First-principles data

crystal, system, method, result
bare MgO(100), "recoil ejection of O from the surface, kick 50° from the outward normal at a random open azimuth to the O atom, which has 5 O-Mg bonds to the surface and is outermost, 1.41 nm² cell at 0 K, one trajectory after a recoil of 13.41 eV", r2SCAN molecular dynamics, restoring force on the oxygen atom at t = 6.56 fs 0.47 eV/Å; restoring force on the oxygen atom at t = 13.24 fs 0.38 eV/Å; restoring force on the oxygen atom at t = 19.88 fs 1.71 eV/Å; restoring force on the oxygen atom at t = 26.22 fs 1.97 eV/Å; restoring force on the oxygen atom at t = 34.51 fs 1.74 eV/Å; restoring force on the oxygen atom at t = 43.84 fs 1.24 eV/Å
"fluorinated anatase TiO2(101), with 5.2 terminal F and 5.2 bridging F per nm²", "recoil ejection of O from the surface, O sitting 1.99 Å below the top atom, 3-fold coordinated to substrate Ti, one run after a 11.64 eV kick straight out along the normal, lateral cell area 1.16 nm², 0 K", r2SCAN molecular dynamics, restoring force on the oxygen atom at t = 4.6 fs 3.36 eV/Å; restoring force on the oxygen atom at t = 9.59 fs 6.76 eV/Å; restoring force on the oxygen atom at t = 14.62 fs 7.89 eV/Å; restoring force on the oxygen atom at t = 22.68 fs 2.57 eV/Å; restoring force on the oxygen atom at t = 32.88 fs 1.90 eV/Å; restoring force on the oxygen atom at t = 43.87 fs 1.32 eV/Å